Calculated properties

Within GGA-PBEsol, Ge3N8Si3 (Pm, no. 6) is found to have a density ρ of 4.313 g/cm³, an average nearest-neighbor distance of 1.762 angstrom, an a of 7.815 angstrom, a lattice parameter b of 2.994 angstrom, a cell parameter along the c axis of 7.846 angstrom and a ∠(a, c) of the conventional cell of 119.7 degrees. Within GGA-PBEsol, intermetallic Ta2VMn3Sn2 (Amm2, no. 38) is found to have a density ρ of 10.92 g/cm³, an average nearest-neighbor distance of 2.631 angstrom, an a of 4.494 angstrom, a lattice parameter b of 5.580 angstrom, a cell parameter along the c axis of 9.883 angstrom and a mean V–neighbor distance (12 nearest neighbors) of 2.775 angstrom. cubic spinel zinc indate was studied in GGA-PBE, where its density ρ equals 6.425 g/cm³, its average nearest-neighbor distance equals 2.100 angstrom, its a equals 9.054 angstrom and its mean Zn–neighbor distance (4 nearest neighbors) equals 2.057 angstrom. Within GGA-PBE, AlGa3NAs3 (Cm) is found to have a density ρ of 4.955 g/cm³, an average nearest-neighbor distance of 2.177 angstrom, an a of 7.703 angstrom, a lattice parameter b of 7.711 angstrom, a cell parameter along the c axis of 6.591 angstrom and a ∠(a, c) of the conventional cell of 125.6 degrees.